DFT results

Co (P6/mmm), (0001) surface, 10.4 Å film by LDA → density of states within about 0.2 eV of the Fermi energy 0.975 states/eV per atom, spin polarization near EF -58.20 %, max. atomic spin moment ms 1.889 μ_B